[r2SCAN+rVV10] trimethylsilyl chloride on clean Co(0001), non-dissociative adsorption, θ = 1.19 nm⁻² (remark: at best metastable, as a reacted form is lower in r2SCAN+rVV10): shortest bond length between an Cl atom of the adsorbate and an Co atom of the surface = 2.54 Å, largest Δd(Si-Cl) on adsorption = 0.050 Å